Calculations on PbPtS2 (space group Cmc2_1, #36) with r2SCAN yield a ρ_calc of 7.72 g/cm³ and an energy of cohesion of 4.07 eV/atom.

With r2SCAN, we obtain for W5Ga2C4 (space group P-6m2, #187) a ρ_calc of 13.83 g/cm³, an E_hull (compound itself excluded from the hull) of 58 meV per atom, an energy of cohesion of 7.00 eV/atom and a density of states at the Fermi level of 0.25 per eV per atom.

Calculations on cadmium oxide (space group Fm-3m, #225) with r2SCAN yield a ρ_calc of 8.18 g/cm³, an E_hull (compound itself excluded from the hull) of -339 meV per atom and an energy of cohesion of 3.21 eV/atom. In experiments on CdO (Fm-3m), the density is 8.15 g/cm³ (rock-salt) and the cohesive energy is 3.2 eV per atom (rocksalt).

Calculations on AcTe (space group Pm-3m, #221) with LDA yield a ρ_calc of 9.40 g/cm³ and a density of states at the Fermi level of 0.99 per eV per atom.

Calculations on A15 Nb3Si (space group Pm-3n, #223) with r2SCAN yield a ρ_calc of 7.69 g/cm³, an E_hull (compound itself excluded from the hull) of 85 meV per atom, an energy of cohesion of 6.40 eV/atom and a density of states at the Fermi level of 1.30 per eV per atom. Experiment gives Nb3Si (hexagonal) a density of 7.8 g/cm³.

With r2SCAN+rVV10, we obtain for BaThSb (space group I4/mmm, #139) a ρ_calc of 7.49 g/cm³, an energy of cohesion of 4.69 eV/atom and a density of states at the Fermi level of 0.766 per eV per atom.

With r2SCAN+D4, we obtain for AuOF (space group P21/c) a ρ_calc of 9.03 g/cm³ and an E_hull (compound itself excluded from the hull) of 9 meV per atom.

Calculations on Rb2PtAs2 (space group Cmcm, #63) with r2SCAN yield a ρ_calc of 5.54 g/cm³ and an energy of cohesion of 3.20 eV/atom.

With r2SCAN, we obtain for KHF2 (space group Pnnm) a ρ_calc of 2.02 g/cm³, an E_hull (compound itself excluded from the hull) of 16 meV per atom and an energy of cohesion of 3.65 eV/atom. As measured, KHF2 (I4/mcm) has a density of 2.37 g/cm³.

With r2SCAN, we obtain for LiPtInGa (space group F-43m) a ρ_calc of 10.02 g/cm³, an E_hull (compound itself excluded from the hull) of 67 meV per atom, an energy of cohesion of 3.71 eV/atom and a density of states at the Fermi level of 0.22 per eV per atom.

With r2SCAN, we obtain for Ru2GaGe (space group Fm-3m, #225) a ρ_calc of 10.60 g/cm³, an E_hull (compound itself excluded from the hull) of 1 meV per atom, an energy of cohesion of 5.12 eV/atom and a density of states at the Fermi level of 0.46 per eV per atom.

Calculations on CsLiBr2 (space group P4/nmm, #129) with r2SCAN+rVV10 yield a ρ_calc of 3.85 g/cm³, an E_hull (compound itself excluded from the hull) of 1 meV per atom and an energy of cohesion of 3.24 eV/atom.